Calculated properties

* short-circuited W(110)/Pca2_1-Hf0.5Zr0.5O2(001)/W(110) heterostructure, ordered-alloy slab of 8 cation planes, bcc W strained to fit the slab, abrupt single-domain approximation, all terminating cations at the upper interface exchanged for La with 1/2 O taken out there for each, downward polarization with respect to cubic fluorite: LDA on r²SCAN+rVV10 geometries (remark: not checked against measurements) n-type Schottky barrier shift at the top interface with respect to the stoichiometric case 0.57 eV
* short-circuited Mo(110)/Pca2_1-Hf0.5Zr0.5O2(001)/Mo(110) heterostructure, single-domain ordered alloy film of 8 cation planes, atomically sharp contacts to bcc molybdenum strained to match it, P with respect to cubic fluorite, 1/2 additional hydrogen per outermost cation at the upper contact, polarized toward the lower contact: LDA on r²SCAN+rVV10 geometries (remark: not checked against measurements) n-type Schottky barrier shift at the top interface with respect to the stoichiometric case -0.05 eV